{"formula": "Ga1 H2 K1", "sg": "No. 63", "case": "mobile electrons", "xc": "HSE06 with spin–orbit coupling", "Seebeck coefficient at 900 K (doping 1e+18 per cm³) [μV/K]": -506, "Seebeck coefficient at 900 K (doping 1e+19 per cm³) [μV/K]": -312, "Seebeck coefficient at 900 K (doping 1e+20 per cm³) [μV/K]": -147}